DFT results

Interstitial Ag in monoclinic HfO2 (P21/c) (net spin 1 μB at charge 0 and 0 μB at charge -1) was studied in r²SCAN (remark: one charge is never the lowest (negative U); such values missed their lab check), where its relaxation energy (charge 0, from the geometry of charge -1) equals 1.34 eV, its Huang Rhys factor (charge 0, from the geometry of charge -1) equals 54, its effective phonon energy (charge 0, along the 0/-1 configuration coordinate) equals 21 meV, its relaxation energy (charge -1, from the geometry of charge 0) equals 0.95 eV, its Huang Rhys factor (charge -1, from the geometry of charge 0) equals 38 and its effective phonon energy (charge -1, along the 0/-1 configuration coordinate) equals 19 meV.